formula	symmetry	method	result
SrIrGe	P6_3/mmc	r2SCAN meta-GGA	imaginary part of the interband dielectric function at 0.5 eV 36; imaginary part of the interband dielectric function at 0.75 eV 12; imaginary part of the interband dielectric function at 1 eV 7.2; imaginary part of the interband dielectric function at 1.25 eV 3.5; imaginary part of the interband dielectric function at 1.5 eV 8.7; imaginary part of the interband dielectric function at 2 eV 14
NdNi2As2	I4/mmm	r2SCAN meta-GGA	imaginary part of the interband dielectric function at 0.5 eV 44; imaginary part of the interband dielectric function at 0.75 eV 39; imaginary part of the interband dielectric function at 1 eV 33; imaginary part of the interband dielectric function at 1.25 eV 21; imaginary part of the interband dielectric function at 1.5 eV 20; imaginary part of the interband dielectric function at 2 eV 13
RhAsO4	Cmmm	r2SCAN meta-GGA	imaginary part of the interband dielectric function at 3 eV 3.3; imaginary part of the interband dielectric function at 5 eV 7.3
PuAl3	Pm-3m	r2SCAN meta-GGA	imaginary part of the interband dielectric function at 3 eV 19; imaginary part of the interband dielectric function at 5 eV 9.9
Sc6Sb3As2Te	C2/m	r2SCAN meta-GGA	imaginary part of the interband dielectric function at 3 eV 14; imaginary part of the interband dielectric function at 5 eV 7.6
Sc3P2Se	P6_3/mmc	r2SCAN meta-GGA	imaginary part of the interband dielectric function at 3 eV 9.9; imaginary part of the interband dielectric function at 5 eV 8.3
BaYPd2In4	Amm2	r2SCAN meta-GGA	imaginary part of the interband dielectric function at 0.5 eV 68; imaginary part of the interband dielectric function at 0.75 eV 45; imaginary part of the interband dielectric function at 1 eV 27; imaginary part of the interband dielectric function at 1.25 eV 26; imaginary part of the interband dielectric function at 1.5 eV 23; imaginary part of the interband dielectric function at 2 eV 23
ScNb2Ru3	P4/mmm	r2SCAN meta-GGA	imaginary part of the interband dielectric function at 0.5 eV 56; imaginary part of the interband dielectric function at 0.75 eV 49; imaginary part of the interband dielectric function at 1 eV 37; imaginary part of the interband dielectric function at 1.25 eV 30; imaginary part of the interband dielectric function at 1.5 eV 27; imaginary part of the interband dielectric function at 2 eV 29